| formula | case | functional | remark | result |
|---|---|---|---|---|
| 4H-SiC | vanadium replacing Si next to an interstitial H atom, 4H phase, q = +2, Si lattice site with 4 Si–C distances of 1.88–1.89 Å | r²SCAN | - | Bader charge of Si (one atom 5.1 Å from the defect's centre) 2.70 e |
| α-cristobalite SiO2(101) with 4.9 single silanols per nm² | Si atom (in a molecule with no bond to the surface; bonded to 3 O and C) of intact adsorbed Si(nPr)(OMe)3, coverage 0.61 per nm² | r2SCAN on r2SCAN+rVV10 geometries | - | Bader charge of Si (ground state) 3.09 e; Bader charge of Si (with the core hole, counting its charge) 2.92 e; adsorbate's gain of Bader electrons with the core hole (which overstates the charge transfer) 0.07 |
| amorphous Si3N4 (NH2: 4.3 nm⁻², NH: 4.3 nm⁻²) | Si atom (in a molecule with no bond to the surface; bonded to N and 3 C) of intact adsorbed SiMe3(NMe2), 0.86 nm⁻² coverage | r2SCAN on r2SCAN+rVV10 geometries | one small patch, and a learned potential made the glass; the surface is metastable, as it has a lower form | Bader charge of Si (ground state) 2.86 e; Bader charge of Si (with the core hole, counting its charge) 2.10 e; adsorbate's gain of Bader electrons with the core hole (which overstates the charge transfer) 0.06 |